vdW-DF-C09 run on NiAsTe in Immm finished: density of states N(E) averaged over approximately EF ± 0.2 eV = 0.625 states/eV per atom
DFT-r2SCAN run on CsLiCoF4 in P4/mmm (remark: not the ground state) finished: density of states N(E) averaged over approximately EF ± 0.2 eV = 0.642 states/eV per atom, degree of spin polarisation around EF = -100 %, largest on-site spin moment = 2.580 μB
DFT (LDA) run on beta1-NiZn in P4/mmm finished: density of states N(E) averaged over approximately EF ± 0.2 eV = 0.295 states/eV per atom
DFT-PBEsol run on NiCu4Al2 in R3m, +2.25% biaxial strain in (0001), no Poisson relaxation finished: density of states N(E) averaged over approximately EF ± 0.2 eV = 0.401 states/eV per atom
DFT-PBEsol run on purple plague (Al2Au) finished: density of states N(E) averaged over approximately EF ± 0.2 eV = 0.305 states/eV per atom, mean magnitude of the group velocity on the Fermi surface = 10.98 10⁵ m/s
LAK run on Ac3Si in P63/mmc finished: density of states N(E) averaged over approximately EF ± 0.2 eV = 0.851 states/eV per atom
DFT-PBE run on AuGaTe2 in P4/nmm, +3% (001) biaxial strain finished: density of states N(E) averaged over approximately EF ± 0.2 eV = 0.464 states/eV per atom, average in-plane stress (σxx + σyy)/2 (tensile > 0) = 3.375 GPa
optB88-vdW run on V2O5 in I4/mmm, with the lattice vectors of Ta2O5 finished: density of states N(E) averaged over approximately EF ± 0.2 eV = 0.408 states/eV per atom, largest on-site spin moment = 0.143 μB
DFT-PBE run on InAuSe in Cmme finished: density of states N(E) averaged over approximately EF ± 0.2 eV = 0.198 states/eV per atom
DFT-PBE run on NiFe in R-3m, -0.5% uniaxial strain parallel to [0001] finished: density of states N(E) averaged over approximately EF ± 0.2 eV = 0.838 states/eV per atom, mean magnitude of the group velocity on the Fermi surface = 3.720 10⁵ m/s, degree of spin polarisation around EF = -59.64 %, largest on-site spin moment = 2.562 μB [measured: unstrained Fe0.5Ni0.5 (alloy, Fm-3m): ordered moment 2.54 μB (single crystal, for Fe, 300 K, disordered, neutron scattering)]
DFT-PBE run on Ni2Al in P-3m1, +2% (11-20) biaxial strain finished: density of states N(E) averaged over approximately EF ± 0.2 eV = 0.532 states/eV per atom
DFT-r2SCAN run on CaF2-type CoSi2, -1.2% (001) biaxial strain finished: density of states N(E) averaged over approximately EF ± 0.2 eV = 0.319 states/eV per atom, mean magnitude of the group velocity on the Fermi surface = 7.864 10⁵ m/s, strain-induced change in total energy = 2.325 meV atom⁻¹, average in-plane stress (σxx + σyy)/2 (tensile > 0) = -2.569 GPa
r2SCAN+rVV10 run on TaSe2 in P63/mmc finished: density of states N(E) averaged over approximately EF ± 0.2 eV = 0.772 states/eV per atom
DFT-r2SCAN run on LaRuSi in P4/nmm finished: density of states N(E) averaged over approximately EF ± 0.2 eV = 0.701 states/eV per atom
DFT (LDA) run on ZnSbAsO in P4/nmm finished: density of states N(E) averaged over approximately EF ± 0.2 eV = 0.122 states/eV per atom
revPBE run on cubic Laves phase HfZn2, shear strain of +3% between the [001] and [110] directions finished: density of states N(E) averaged over approximately EF ± 0.2 eV = 1.102 states/eV per atom